r2SCAN predicts that In3Se in #166 has a formation energy of -0.28 eV per atom.